Q: What does HSE06 give for wurtzite AlN with B on 4.17% of the cation sites and La on 4.17% of the cation sites (stress-free, one quasi-random Al44B2La2N48 cell, single domain) (remark: not checked against measurements)?
A: The piezoelectric stress coefficient e33 is 1.57 C/m², the piezoelectric stress coefficient e31 is -0.57 C/m², the piezoelectric stress coefficient e15 is -0.40 C/m² and the clamped-film piezoelectric coefficient e31,f is -1.06 C/m².

Task: estimate the r2SCAN+rVV10 result for Ca and Ti co-doped wurtzite GaN (16.7% and 16.7% of cation sites, respectively) ((0001) film, biaxial strain ε = -2%, one Ga32Ca8Ti8N48 quasirandom cell, no domain walls) (remark: not checked against measurements).
Answer: piezoelectric stress coefficient e33 0.76 C/m², piezoelectric stress coefficient e31 -0.62 C/m², piezoelectric stress coefficient e15 -0.41 C/m² and clamped-film piezoelectric coefficient e31,f -0.95 C/m²